Calculated properties

* PbTi4O9 in C2: MACE-MPA-0 (machine-learned potential) (remark: without LO-TO splitting) ω_max(Γ) 791 cm⁻¹
* Na2PtC6N6 in P-31m: PBEsol (remark: without LO-TO splitting) ω_max(Γ) 2265 cm⁻¹
* TlLiHgTe2 in I-4m2: PBEsol (remark: without LO-TO splitting) ω_max(Γ) 272 cm⁻¹
* NiTaF6 in Fm-3m: MACE-MPA-0 (machine-learned potential) (remark: without LO-TO splitting) ω_max(Γ) 560 cm⁻¹
* SrPdAuAsSb in P4/nmm: PBEsol (remark: without LO-TO splitting) ω_max(Γ) 184 cm⁻¹
* Ni9ZnSb2 in P4/mmm: PBEsol (remark: without LO-TO splitting) ω_max(Γ) 275 cm⁻¹
* TiAu3 in Pmmn: EAM (force field) (remark: without LO-TO splitting) ω_max(Γ) 187 cm⁻¹
* ordered Ti0.0625Zr0.9375 in Pm-3m: PET-OMat-S (machine-learned potential) (remark: without LO-TO splitting) ω_max(Γ) 172 cm⁻¹